Calculated properties

trigonal BaMg2P2O8 in P-3 was studied in HSE06+BSE, where its Eb^exc of the direct-exciton ground state equals 1.179 eV and its refractive index n at 589 nm with electron-hole interaction equals 1.627. A (101)-oriented film of CaCoSb2 (film thickness ~8 Å, plane indexed on the ordered lattice) was studied in LDA (remark: doubtful), where its largest on-site spin moment equals 0.000 μB. Within r²SCAN, a neutral Zn-on-Pd antisite defect (site 2 of 7) in orthorhombic Pd14ZnAs in Amm2 (32 atoms per supercell, pure elements as reference) is found to have a defect formation energy of -1.39 eV. a (010)-oriented monoclinic La2PtGa surface in P21/m (13.0 Å slab) was studied in r²SCAN, where its average distance from each atom to its closest neighbor equals 2.850 angstrom, its height difference between the highest and lowest nuclei in the film equals 11.01 angstrom and its shortest interatomic contact equals 2.629 angstrom.